r²SCAN gives Mn2OCl2 in F222 a ΔEf of -1.7 eV/atom.